| Formula | Space group | Theory | Result | experiment |
|---|---|---|---|---|
| NaNb3O8 (sodium triniobate) | P21/c, #14 | r²SCAN | degree of cancellation of the positive thermal expansivity contribution by negative-γ phonon modes at T = 300 K (r2SCAN meta-GGA) 1 %; α_V/3 at 300 K (r2SCAN, full QHA) 8.0 ×10⁻⁶ K⁻¹; adiabatic-to-isothermal elastic relaxation strength at 300 K with the r2SCAN meta-GGA 6.29 parts per thousand | - |
| K2NiF4-type barium orthostannate | - | r²SCAN | degree of cancellation of the positive thermal expansivity contribution by negative-γ phonon modes at T = 300 K (r2SCAN meta-GGA) 2 %; α_V/3 at 300 K (r2SCAN, full QHA) 11.0 ×10⁻⁶ K⁻¹; thermal pressure slope ΔP_th/ΔT from 300 to 1000 K (r2SCAN) 3.64 MPa/K | - |
| Ce1 Ni1 | Cmcm, #63 | r²SCAN | degree of cancellation of the positive thermal expansivity contribution by negative-γ phonon modes at T = 300 K (r2SCAN meta-GGA) 27 %; α_V/3 at 300 K (r2SCAN, full QHA) 9.7 ×10⁻⁶ K⁻¹ | - |
| ε-iron monosilicide | - | r²SCAN | degree of cancellation of the positive thermal expansivity contribution by negative-γ phonon modes at T = 300 K (r2SCAN meta-GGA) 0.00 %; α_V/3 at 300 K (r2SCAN, full QHA) 8.7 ×10⁻⁶ K⁻¹; thermal pressure coefficient αK_T in the Dulong–Petit limit from r2SCAN 5.41 MPa/K | linear thermal expansion coefficient 12.7 10⁻⁶/K (293 to 1343 K) |
| L-LiTa3O8 | - | r²SCAN | degree of cancellation of the positive thermal expansivity contribution by negative-γ phonon modes at T = 300 K (r2SCAN meta-GGA) 0.00 %; α_V/3 at 300 K (r2SCAN, full QHA) 8.9 ×10⁻⁶ K⁻¹; adiabatic-to-isothermal elastic relaxation strength at 300 K with the r2SCAN meta-GGA 8.37 parts per thousand | - |